First-principles data

Li$_{3}$Ca$_{3}$As$_{2}$N (space group P31m)
functional: DFT-r2SCAN
calculated density: 3.00 g/cc
crystal binding energy relative to isolated atoms: 3.36 eV atom⁻¹

Cs2SrCl4 (space group I-42d)
functional: r2SCAN+rVV10
calculated density: 3.62 g/cc
E$_{hull}$ (compound itself excluded from the hull): 68 meV atom⁻¹
crystal binding energy relative to isolated atoms: 3.79 eV atom⁻¹

ICl$_{3}$ (space group P$\bar{1}$)
functional: r2SCAN+rVV10
calculated density: 3.28 g/cc
E$_{hull}$ (compound itself excluded from the hull): -80 meV atom⁻¹
crystal binding energy relative to isolated atoms: 1.70 eV atom⁻¹
observed: density 3.11 g/cm³ (298 K)

Ca3Ti2O7 (space group Cmc21)
functional: DFT-r2SCAN
calculated density: 3.81 g/cc
E$_{hull}$ (compound itself excluded from the hull): 11 meV atom⁻¹
crystal binding energy relative to isolated atoms: 6.36 eV atom⁻¹
observed: density 3.75 g/cm³ (annealed at 1200 C)

ThPtGa (space group P$\bar{6}$2m)
functional: DFT-PBEsol
calculated density: 13.31 g/cc
D(E$_{F}$): 0.37 per eV per atom

LaBr (space group P63/mmc)
functional: r2SCAN+rVV10
calculated density: 6.48 g/cc
E$_{hull}$ (compound itself excluded from the hull): -56 meV atom⁻¹
crystal binding energy relative to isolated atoms: 4.46 eV atom⁻¹
D(E$_{F}$): 0.41 per eV per atom

YAg2ScF12 (space group P-1)
functional: r2SCAN+rVV10
calculated density: 4.32 g/cc
crystal binding energy relative to isolated atoms: 4.35 eV atom⁻¹

K$_{2}$Li$_{2}$Th$_{3}$P$_{4}$ (space group P$\bar{3}$m1)
functional: r2SCAN+rVV10
calculated density: 5.15 g/cc
E$_{hull}$ (compound itself excluded from the hull): 37 meV atom⁻¹
crystal binding energy relative to isolated atoms: 4.64 eV atom⁻¹
D(E$_{F}$): 0.51 per eV per atom

MgGa$_{2}$Se$_{4}$ (space group R$\bar{3}$m)
functional: r2SCAN+rVV10
calculated density: 4.74 g/cc
E$_{hull}$ (compound itself excluded from the hull): 11 meV atom⁻¹
crystal binding energy relative to isolated atoms: 3.58 eV atom⁻¹

Ti$_{6}$AlC$_{2}$H (space group R3m)
functional: DFT-r2SCAN
calculated density: 4.25 g/cc
E$_{hull}$ (compound itself excluded from the hull): 65 meV atom⁻¹
crystal binding energy relative to isolated atoms: 5.53 eV atom⁻¹
D(E$_{F}$): 0.54 per eV per atom

Ba$_{5}$Tl$_{2}$In$_{3}$Bi (space group P$\bar{6}$m2)
functional: DFT-r2SCAN
calculated density: 6.80 g/cc
crystal binding energy relative to isolated atoms: 2.85 eV atom⁻¹
D(E$_{F}$): 0.245 per eV per atom

Cs2LiFeCl6 (space group Fm-3m)
functional: r2SCAN+rVV10
calculated density: 3.55 g/cc
E$_{hull}$ (compound itself excluded from the hull): 5 meV atom⁻¹
crystal binding energy relative to isolated atoms: 3.50 eV atom⁻¹